Calculated properties

At the DFT-PBEsol level, intermetallic NiIn2 (space group Fm-3m, no. 225) (+2% biaxial strain in the (001) plane, other dimensions held) shows a min. optical phonon freq. at Γ (imag. as negative) of 126.6 cm^-1.
At the DFT (r2SCAN) level, RbRaF6 (rubidium radium fluoride) (space group Pm-3, no. 200) (+2% uniaxial strain along [001], other dimensions held) shows a min. optical phonon freq. at Γ (imag. as negative) of 68.39 cm^-1.
According to PET-MAD-S 1.6 (machine-learned potential), CGe5 (space group P21, no. 4) (+3% uniaxial strain along [010]) has a min. optical phonon freq. at Γ (imag. as negative) of 56.60 cm^-1.
At the hybrid DFT (HSE06) level, intermetallic PdNiSn (space group P42/mmc, no. 131) shows a min. optical phonon freq. at Γ (imag. as negative) of -38.21 cm^-1.
According to DFT-PBEsol, Cs4H4S3Te (space group Cm, no. 8) (on the lattice of Rb4H4TeS3) has a min. optical phonon freq. at Γ (imag. as negative) of 24.01 cm^-1.
At the SevenNet-l3i5+D3(BJ) (machine-learned potential) level, BrClLuO2Sc (space group Pmm2, no. 25) shows a min. optical phonon freq. at Γ (imag. as negative) of 21.47 cm^-1.
At the DFT-PBEsol level, intermetallic CrNi2 (space group Immm, no. 71) (on the lattice of MoNi2) shows a min. optical phonon freq. at Γ (imag. as negative) of 155.8 cm^-1.
According to r2SCAN+rVV10, Br2Cl2In2Pb (space group C2/m, no. 12) has a min. optical phonon freq. at Γ (imag. as negative) of 26.26 cm^-1.
At the SevenNet-0 (machine-learned potential) level, rubidium hexafluoroiridate(V) (space group R-3m, no. 166) (on the lattice of KIrF6) shows a min. optical phonon freq. at Γ (imag. as negative) of -54.06 cm^-1.
According to MACE-MPA-0 (machine-learned potential), Gd3GaO (gadolinium gallium oxide) (space group Pm-3m, no. 221) (-1.2% uniaxial strain along [001]) (remark: not the ground state) has a min. optical phonon freq. at Γ (imag. as negative) of 78.13 cm^-1.
According to SevenNet-l3i5 (machine-learned potential), BaCaOS (space group P63mc, no. 186) has a min. optical phonon freq. at Γ (imag. as negative) of 41.85 cm^-1.
According to PET-OMAD-S (machine-learned potential), ZrMo2N3 (zirconium molybdenum nitride) (space group P-6m2, no. 187) has a min. optical phonon freq. at Γ (imag. as negative) of 75.45 cm^-1.
At the DFT-PBEsol level, Y2ZrC3 (space group I4/mmm) shows a min. optical phonon freq. at Γ (imag. as negative) of 141.1 cm^-1.
At the DFT-PBEsol level, intermetallic Sc2RuPt (space group P4/mmm, no. 123) (+2% biaxial strain in the (100) plane) shows a min. optical phonon freq. at Γ (imag. as negative) of 119.0 cm^-1.
According to MACE-MPA-0 (machine-learned potential), Hg3Se2SnTe2 (space group Fmm2, no. 42) (on the lattice of SnPb3Se2Te2) has a min. optical phonon freq. at Γ (imag. as negative) of -62.85 cm^-1.
At the DFT-PBEsol level, InMnNO (space group Pmc21, no. 26) (remark: not the ground state) shows a min. optical phonon freq. at Γ (imag. as negative) of 64.24 cm^-1.